First-principles data

Compound	Symmetry	Case	lab value	Method	Result
Al2CS	I-42d, tetragonal	-	-	HSE06	volume 15.2 Å³ per atom
CuNiTh	Pmma, orthorhombic	-	-	r²SCAN	density 10.49 g/cm³; energy above competing phases 0 meV/atom; cohesive energy 5.13 eV/atom; states at Fermi level 0.64 per eV per atom
HfSb2	C2/m, monoclinic	-	-	r²SCAN	shear modulus 42 GPa; Young's modulus 107 GPa
Nb2O8TiZn	C2/c, monoclinic	-	-	r²SCAN+rVV10	volume 10.9 Å³ per atom
LiGaGe-type LiSbZn(10-11) surface	-	-	-	r²SCAN	surface energy 0.57 J/m²
Zn2SiO4	I-42d	-	Zn2SiO4 (willemite, R-3): band gap = 5.4 eV	r²SCAN	calculated least direct gap 3.49 eV
CsBiHgSe3	Cmcm	-	-	G0W0@r²SCAN (with r²SCAN's spin-orbit coupling added)	calculated least direct gap by G0W0 with spin-orbit coupling 1.67 eV; calculated excess of the least direct gap over the band gap by G0W0 with spin-orbit coupling 0.33 eV
Br6KW	Cm, monoclinic	-	-	r²SCAN	calculated least direct gap 0.33 eV
Ca8La8CuCo7Nb8O48	P1	-	-	r²SCAN+U	volume 12.4 Å³ per atom
BiPtTe	P213	(100) surface	-	r²SCAN	adsorption energy of CO by r2SCAN -0.84 eV
MgBeSi2N4	I-4	-	-	DD-r²SCANH	calculated band gap 5.60 eV
HgCdSeS	R3m	-	-	r²SCAN+rVV10	calculated band gap 0.17 eV
ordered CdTe0.2S0.8	I-4m2, tetragonal	neutral S vacancy (VS)	-	r²SCAN+rVV10	change of the net moment by a vacancy 0.00 μB
HfO48Pt7Sr8Te8	P312, trigonal	-	-	r²SCANh	formation energy -1.69 eV per atom
CN4Si2	C2, monoclinic	-	-	r²SCAN+rVV10	formation energy -0.81 eV per atom
Hf8O15	P1, triclinic	spin polarization neglected	-	r²SCAN	density 10.07 g/cm³; cohesive energy 7.74 eV/atom
Sc24Ge8ON16	P-6m2	no spin	-	r²SCAN	formation energy -1.71 eV per atom
NdOSbZn	P4/nmm, tetragonal	-	-	r²SCAN	formation energy -1.85 eV per atom
As5Cs3O9	P31m, trigonal	Ge on the As site (GeAs)	-	the study of a defect (r²SCAN, against HSE06's band edges)	defect's formation energy in mid-gap, under the growth that favours it 0.85 eV
Hg2Mg	I4/mmm, tetragonal	-	-	r²SCAN	bulk modulus 51 GPa
Ag2ZnSnSe2S2	C2	-	-	HSE06	calculated least direct gap 1.03 eV; calculated band gap with spin-orbit coupling 1.00 eV
HfSi2Ta3	Fmm2, orthorhombic	-	-	r²SCAN	shear modulus 130 GPa; Young's modulus 323 GPa
K2NiF4-type Ba2O4Pb	-	-	-	r²SCAN	shear modulus 48 GPa; Young's modulus 123 GPa
NiPZr4	P4/mcc, tetragonal	-	-	r²SCAN	volume 18.6 Å³ per atom